Computed values

Q: What does r2SCAN give for rhombohedral germanium telluride (R3m, No. 160) (polar rhombohedral structure, in hydrostatic tension)?
A: The shortest Ge–Te bond length at peak stress among bonds present in the unstrained crystal is 2.82 angstrom and the length of the longest original Ge–Te bond at the stress maximum is 3.65 angstrom.